Computed values

formula	symmetry	case	experiment	theory	remark	result
Lu3AlO	Pm-3m	-	-	PBEsol	-	density of states within about 0.2 eV of the Fermi level 0.600 states/eV per atom; shear modulus (Hill average) 57.10 GPa; Young's modulus (Hill average) 143.6 GPa; elastic constant C11 182.7 GPa; elastic constant C12 56.64 GPa; elastic constant C44 53.45 GPa
Mn2Co3Al	Cmmm	-1% uniaxial strain along [001]	-	PBEsol	-	density of states within about 0.2 eV of the Fermi level 0.446 states/eV per atom; spin polarisation near the Fermi level 89.11 %; largest spin moment on one atom 2.644 μB; energy relative to the unstrained cell 0.718 meV/atom; uniaxial stress, positive in tension -1.926 GPa
Ir2 W1	C2/m	keeping the WCo2 lattice	-	r2SCAN+rVV10	-	density of states within about 0.2 eV of the Fermi level 0.572 states/eV per atom
FeIn2	Fddd	-	-	WC	not the ground state	density of states within about 0.2 eV of the Fermi level 0.912 states/eV per atom; spin polarisation near the Fermi level -53.62 %; largest spin moment on one atom 2.096 μB
Ba1 Ir1 Pt1 Si2	I-4m2	keeping the BaPtIrGe2 lattice	-	PBEsol	-	density of states within about 0.2 eV of the Fermi level 0.476 states/eV per atom
ZrNb3MoN5	Imm2	-	-	r2SCAN	-	density of states within about 0.2 eV of the Fermi level 0.322 states/eV per atom
rock-salt InP	Fm-3m	-	-	r2SCAN+D3(BJ)	-	density of states within about 0.2 eV of the Fermi level 0.500 states/eV per atom; mean Fermi velocity 7.149 10⁵ m/s
S6 V1 W2	Cm	-	-	vdW-DF2	doubtful: the average over energy may be far from the value at the Fermi level itself, and can even change the other way	density of states within about 0.2 eV of the Fermi level 0.376 states/eV per atom
F1 N2 Rb2	C2/m	strained +3.6% in shear between [001] and [010]	-	LDA	-	density of states within about 0.2 eV of the Fermi level 0.436 states/eV per atom; energy relative to the unstrained cell 1.356 meV/atom; shear stress 0.624 GPa
Al1 Mn5 Si2	I4/mmm	-	-	HISS	-	density of states within about 0.2 eV of the Fermi level 0.371 states/eV per atom; spin polarisation near the Fermi level -35.66 %; largest spin moment on one atom 3.591 μB
Co1 Ni1 Pt1 Si3	Pmm2	-3.6% [100] uniaxial strain, lateral dimensions fixed	-	r2SCAN+rVV10	-	density of states within about 0.2 eV of the Fermi level 0.499 states/eV per atom; energy relative to the unstrained cell 12.29 meV/atom; uniaxial stress, positive in tension -8.223 GPa
tetrataenite (NiFe)	-	-	Fe0.5Ni0.5 (alloy, Fm-3m): ordered moment 2.54 μB (single crystal, for Fe, 300 K, disordered, neutron scattering)	PBEsol	-	density of states within about 0.2 eV of the Fermi level 0.645 states/eV per atom; mean Fermi velocity 4.574 10⁵ m/s; spin polarisation near the Fermi level -28.19 %; largest spin moment on one atom 2.541 μB
YFeSn	P4/nmm	on the lattice of YFeGe	-	r2SCAN	doubtful: the cells may be in different spin or electronic states, so their differences needn't come from the stated change	density of states within about 0.2 eV of the Fermi level 0.695 states/eV per atom
In2 O1 Sr6	Fm-3m	+1% [111] uniaxial strain, lateral dimensions fixed	-	MS-B86bl	-	density of states within about 0.2 eV of the Fermi level 1.149 states/eV per atom
cubic perovskite SrNbO3	Pm-3m	-	-	LDA	-	density of states within about 0.2 eV of the Fermi level 0.240 states/eV per atom
Ag1 Al2 Pd6	Fmmm	-	-	r2SCAN	-	density of states within about 0.2 eV of the Fermi level 0.328 states/eV per atom; shear modulus (Hill average) 45.68 GPa; Young's modulus (Hill average) 125.4 GPa; Poisson's ratio (Hill average) 0.372; longitudinal speed of sound in a polycrystal 4.745 km/s; transverse speed of sound in a polycrystal 2.140 km/s
Ru1 Sb1	Pnma	-	-	r2SCAN	-	density of states within about 0.2 eV of the Fermi level 0.904 states/eV per atom
ThCr2Si2-type BaPd2As2	-	-	-	HSE06	-	density of states within about 0.2 eV of the Fermi level 0.358 states/eV per atom
C2 Hf3 N2 Ta1	R-3m	-	-	PBEsol	-	density of states within about 0.2 eV of the Fermi level 0.273 states/eV per atom
CuNi3Au3In3	P3m1	-	-	TASK	-	density of states within about 0.2 eV of the Fermi level 0.416 states/eV per atom
C2 Ni1 Sc1	Amm2	-	-	PBEsol+SOC	-	density of states within about 0.2 eV of the Fermi level 0.360 states/eV per atom
Au2 Cu1 Mg3 Y3	P-62m	-	-	LDA	-	density of states within about 0.2 eV of the Fermi level 0.801 states/eV per atom
Nb1 Re2 S4 Se2	P3m1	-	-	BEEF-vdW	-	density of states within about 0.2 eV of the Fermi level 0.742 states/eV per atom
Al5 Pt3	C2/m	-	-	WC	-	density of states within about 0.2 eV of the Fermi level 0.282 states/eV per atom
Br1 Mn1 O1	Pmmn	-	-	BEEF-vdW	-	density of states within about 0.2 eV of the Fermi level 0.378 states/eV per atom; spin polarisation near the Fermi level 100 %; largest spin moment on one atom 3.807 μB
B4 Cr1 W3	Imm2	-1.5% strain applied along the [100] axis	-	r2SCAN	-	density of states within about 0.2 eV of the Fermi level 0.393 states/eV per atom; energy relative to the unstrained cell 3.524 meV/atom; uniaxial stress, positive in tension -7.554 GPa
MgCu4P2	R-3m	-	-	WC	-	density of states within about 0.2 eV of the Fermi level 0.149 states/eV per atom
Nb3SeS	Cmcm	-	-	r2SCAN+D3(BJ)	doubtful	density of states within about 0.2 eV of the Fermi level 0.486 states/eV per atom
V2SnS4Se2	P3m1	-	-	rev-vdW-DF2	-	density of states within about 0.2 eV of the Fermi level 0.700 states/eV per atom; spin polarisation near the Fermi level -27.57 %; largest spin moment on one atom 0.685 μB
Cu4LiAl	C2/m	+2% uniaxial strain along [001]	-	PBEsol	-	density of states within about 0.2 eV of the Fermi level 0.295 states/eV per atom; energy relative to the unstrained cell 1.526 meV/atom; uniaxial stress, positive in tension 1.784 GPa
h-TiAl2	-	strained +2.25% in shear between [001] and [010]	-	HSE06	-	density of states within about 0.2 eV of the Fermi level 0.301 states/eV per atom
Cu1 Ni5	P-6m2	biaxially strained by +0.75% in the (0001) plane	-	r2SCAN	-	density of states within about 0.2 eV of the Fermi level 1.222 states/eV per atom; spin polarisation near the Fermi level -75.77 %; largest spin moment on one atom 0.774 μB; orbital moment of the most magnetic element 0.053 μB; energy relative to the unstrained cell 1.471 meV/atom; mean in-plane stress, positive in tension 3.016 GPa